Calculated properties

Q: What does r²SCAN give for Al<sub>2</sub>ZnNi<sub>2</sub> (P4/mbm, no. 127)?
A: The density of electronic states g(E) within roughly 0.4 eV on either side of the Fermi level is 0.244 states/eV per atom.

Q: What does SOGGA give for AuBa<sub>2</sub> (I4/mmm, no. 139)?
A: The density of electronic states g(E) within roughly 0.4 eV on either side of the Fermi level is 0.945 states/eV per atom.

Task: estimate the GGA-PBEsol result for a neutral Au-on-In antisite in PdAuAgIn (P42/mmc) (32-atom cell).
Answer: density of electronic states g(E) within roughly 0.4 eV on either side of the Fermi level 0.346 states/eV per atom

Task: estimate the r²SCAN result for the Ni<sub>Au</sub> defect (site 2 of 2) in CuAu<sub>3</sub> (Pmmn, no. 59) (1 in every 24 substituted).
Answer: density of electronic states g(E) within roughly 0.4 eV on either side of the Fermi level 0.319 states/eV per atom

Q: What does r²SCAN give for Pd<sub>3</sub>IrSc<sub>4</sub> (P4/mmm, no. 123)?
A: The density of electronic states g(E) within roughly 0.4 eV on either side of the Fermi level is 0.597 states/eV per atom.

Task: estimate the DFT-LDA result for MgScZr2 (Pmm2).
Answer: density of electronic states g(E) within roughly 0.4 eV on either side of the Fermi level 1.148 states/eV per atom

Task: estimate the HSEsol result for the Vac<sub>Pt</sub> (q = 0) defect in AlPtTi (P6<sub>3</sub>/mmc, no. 194) (supercell size: 36 atoms).
Answer: density of electronic states g(E) within roughly 0.4 eV on either side of the Fermi level 0.514 states/eV per atom

Task: estimate the r2SCAN+rVV10 result for the Mo<sub>Mn</sub> defect in Co<sub>2</sub>MnTa (Fm-3m, no. 225) (1 in every 8 substituted).
Answer: density of electronic states g(E) within roughly 0.4 eV on either side of the Fermi level 0.438 states/eV per atom, near-E<sub>F</sub> spin polarization 69.70 %, net μ<sub>spin</sub> per cell 46.6 μB and max. atomic spin moment m<sub>s</sub> 3.684 μB

Task: estimate the GGA-PBEsol result for the Zn<sub>Al</sub> defect in Al<sub>3</sub>Ta<sub>5</sub>C (P-31m, no. 162) (1 in every 18 substituted).
Answer: density of electronic states g(E) within roughly 0.4 eV on either side of the Fermi level 0.435 states/eV per atom

Q: What does r2SCAN+rVV10 give for V substituting for Nb (next to 12 Cr, 3 Nb and 1 W) in Nb3WCr8 (P3m1) (1 in 9)?
A: The density of electronic states g(E) within roughly 0.4 eV on either side of the Fermi level is 1.120 states/eV per atom.

Task: estimate the r2SCAN+SOC result for Ca2Pt4CuGe3 (P-4m2).
Answer: density of electronic states g(E) within roughly 0.4 eV on either side of the Fermi level 0.468 states/eV per atom

Q: What does r2SCAN-L give for GaZn<sub>2</sub>Ag<sub>9</sub> (P4/mmm, no. 123)?
A: The density of electronic states g(E) within roughly 0.4 eV on either side of the Fermi level is 0.293 states/eV per atom.

Task: estimate the r2SCAN+rVV10 result for the Vac<sub>Mn</sub> (q = 0) defect in Mn<sub>2</sub>La<sub>2</sub>BaO<sub>7</sub> (I4/mmm, no. 139) (supercell size: 24 atoms).
Answer: density of electronic states g(E) within roughly 0.4 eV on either side of the Fermi level 0.236 states/eV per atom, near-E<sub>F</sub> spin polarization 72.82 %, net μ<sub>spin</sub> per cell 9 μB and max. atomic spin moment m<sub>s</sub> 2.662 μB

Task: estimate the rev-vdW-DF2 result for Ru2Cl5I (Amm2).
Answer: density of electronic states g(E) within roughly 0.4 eV on either side of the Fermi level 0.718 states/eV per atom

Q: What does HSE give for the Vac<sub>La</sub> (q = 0) defect in Sn<sub>9</sub>La<sub>2</sub>Mg (P4/mmm, no. 123) (supercell size: 24 atoms)?
A: The density of electronic states g(E) within roughly 0.4 eV on either side of the Fermi level is 0.433 states/eV per atom.

Task: estimate the mBEEF result for IrCrTi2 (P4/mmm, no. 123).
Answer: density of electronic states g(E) within roughly 0.4 eV on either side of the Fermi level 0.820 states/eV per atom

Task: estimate the GGA-PBEsol result for Hf substituting for Co in Heusler TiCo2Al (Fm-3m) (1 in 16).
Answer: density of electronic states g(E) within roughly 0.4 eV on either side of the Fermi level 0.664 states/eV per atom, near-E<sub>F</sub> spin polarization 20.40 %, net μ<sub>spin</sub> per cell 8.794 μB and max. atomic spin moment m<sub>s</sub> 0.783 μB

Task: estimate the GGA-PBEsol result for the Cu<sub>Ni</sub> defect in nickel monoaluminide (I4<sub>1</sub>/amd, no. 141) (1 in every 18 substituted).
Answer: density of electronic states g(E) within roughly 0.4 eV on either side of the Fermi level 0.258 states/eV per atom

Task: estimate the SOGGA result for ZnNiRhTa (I-4m2, no. 119) (remark: doubtful: the average over energy may be far from the value at the Fermi level itself, and can even change the other way).
Answer: density of electronic states g(E) within roughly 0.4 eV on either side of the Fermi level 0.604 states/eV per atom

Task: estimate the rev-vdW-DF2 result for orthorhombic Al<sub>6</sub>Mn.
Answer: density of electronic states g(E) within roughly 0.4 eV on either side of the Fermi level 0.332 states/eV per atom

Q: What does vdW-DF give for the Ta<sub>Nb</sub> (q = 0) defect (site 6 of 6) in Nb<sub>6</sub>TaC<sub>3</sub>N<sub>4</sub> (Cm, no. 8) (supercell size: 42 atoms)?
A: The density of electronic states g(E) within roughly 0.4 eV on either side of the Fermi level is 0.480 states/eV per atom.

Q: What does GGA-PBEsol give for the H<sub>i</sub> (q = 0) defect in BiSn<sub>5</sub>Y<sub>8</sub> (I-4, no. 82) (supercell size: 28 atoms)?
A: The density of electronic states g(E) within roughly 0.4 eV on either side of the Fermi level is 0.579 states/eV per atom.

Q: What does r2SCAN+rVV10 give for the Vac<sub>Ni</sub> (q = 0) defect (5-fold site) in Ga<sub>4</sub>CuNi<sub>3</sub>Ca<sub>2</sub> (P-4m2, no. 115) (supercell size: 30 atoms)?
A: The density of electronic states g(E) within roughly 0.4 eV on either side of the Fermi level is 0.533 states/eV per atom.

Q: What does MGGAC give for Yb5Ag3 (Fmmm)?
A: The density of electronic states g(E) within roughly 0.4 eV on either side of the Fermi level is 0.582 states/eV per atom.

Task: estimate the r²SCAN result for manganese(II) oxide (P-62m, no. 189).
Answer: density of electronic states g(E) within roughly 0.4 eV on either side of the Fermi level 0.368 states/eV per atom and max. atomic spin moment m<sub>s</sub> 4.320 μB
In experiments on MnO (Fm-3m), the ordered moment is 5 μB (for Mn, neutron diffraction).

Q: What does r²SCAN give for the Vac<sub>Al</sub> (q = 0) defect in SnAl<sub>3</sub>IrY<sub>3</sub>Ge (P3, no. 143) (supercell size: 27 atoms)?
A: The density of electronic states g(E) within roughly 0.4 eV on either side of the Fermi level is 0.319 states/eV per atom.

Q: What does GGA-PBEsol give for AgAuPt<sub>2</sub>Sc<sub>4</sub> (R-3m, no. 166)?
A: The density of electronic states g(E) within roughly 0.4 eV on either side of the Fermi level is 0.748 states/eV per atom.

Task: estimate the r²SCAN result for cubic molybdenum monocarbide.
Answer: density of electronic states g(E) within roughly 0.4 eV on either side of the Fermi level 0.603 states/eV per atom

Task: estimate the GGA-PBEsol result for the N<sub>i</sub> (q = 0) defect in Bi<sub>3</sub>Ba<sub>7</sub>O<sub>2</sub> (I4/mmm, no. 139) (supercell size: 24 atoms).
Answer: density of electronic states g(E) within roughly 0.4 eV on either side of the Fermi level 0.319 states/eV per atom

Task: estimate the r²SCAN result for the Pb<sub>Rh</sub> defect in CsCl-type InRh (Pm-3m, no. 221) (1 in every 16 substituted).
Answer: density of electronic states g(E) within roughly 0.4 eV on either side of the Fermi level 0.494 states/eV per atom

Task: estimate the r²SCAN result for the Ga<sub>Fe</sub> defect in Al<sub>6</sub>Fe (Cmcm, no. 63) (1 in every 4 substituted).
Answer: density of electronic states g(E) within roughly 0.4 eV on either side of the Fermi level 0.404 states/eV per atom

Q: What does HSE give for the Vac<sub>Br</sub> (q = 0) defect (site 2 of 3) in ordered La<sub>2</sub>Br<sub>2.5</sub>Cl<sub>0.5</sub> (C2/m, no. 12) (supercell size: 30 atoms)?
A: The density of electronic states g(E) within roughly 0.4 eV on either side of the Fermi level is 0.360 states/eV per atom.